Calculations on Ti3WC4 [Pm-3m] with r²SCAN yield a D_calc of 7.71 g/cm³, a decomposition energy ΔE_d (compound minus competing phases) of 19 meV atom⁻¹, a cohesive energy per atom of 7.34 eV/atom and an electronic DOS g(E_F) of 0.30 per eV per atom. Calculations on LiCoAs [P4/nmm, #129] with r2SCAN+rVV10 yield a calculated E_g of 0.00 eV. With PET-MAD, we obtain for YOsSi(11-21) [P-62m, #189] a MLIP molecular adsorption energy of N2 (MLIP-relaxed structures) of -1.35 eV. Calculations on BaAg2SiSe4 [I-42m, #121] with HSE yield a calculated smallest direct band-gap energy E_g,dir of 1.93 eV.